Calculated properties

According to HISS, BaPdSi3 (I4mm) has a calculated band gap of 0.0 eV. According to HSE06, In2GaAl2Sb5 (I-4m2) has a calculated band gap of 1.0 eV. At the optB88-vdW level, SrMg2PtGe(100) (I4mm) (4.4 Å film) shows a calculated band gap of 0.0 eV. According to HSE06+D3, Ba3Pb5O8 (I4mm) has a calculated band gap of 2.4 eV.